First-principles data

Q: What does DFT (PBEsol) give for Ni (nickel) in Fm-3m?
A: The bulk modulus is 227 GPa.
When Ni (Fm-3m) is measured, the bulk modulus is 177.3 GPa (293 K, unmagnetised, soft).

Task: estimate the HSE06 hybrid DFT result for Mg2PbHg4Te7 in R3m (fixed Mg2CdHg4Te7 cell).
Answer: calculated lowest direct band-gap energy E_dir 0.723 eV

Q: What does HSE06 hybrid DFT give for FeS6F2 in P-1 (ferromagnetic (001) planes stacked antiferromagnetically)?
A: The largest local spin magnetic moment μ_spin is 3.669 μB.

Q: What does DFT-LDA give for Sc2Fe2CSn2 in C2/m (ferromagnetic (010) planes stacked antiferromagnetically)?
A: The average DOS within approximately ±0.4 eV of the Fermi level is 0.863 states/eV per atom and the largest local spin magnetic moment μ_spin is 1.199 μB.

Q: What does GW (G₀W₀@HSE06) give for LiAgCrO4 in I-4 (+1.2% [001] uniaxial strain)?
A: The calculated E_gap is 4.60 eV.

Task: estimate the DFT-LDA result for ZrIrSi in P-62m.
Answer: average DOS within approximately ±0.2 eV of the Fermi level 0.510 states/eV per atom

Task: estimate the HSE06 hybrid DFT result for Mg4La4CdHg3In4 in P-43m.
Answer: formation energy -0.48 eV per atom

Q: What does N12 give for GaSCl in P3m1 (remark: doubtful: it includes the strain energy of another functional's geometry)?
A: The energy relative to the R3m phase is -0.61 meV/atom.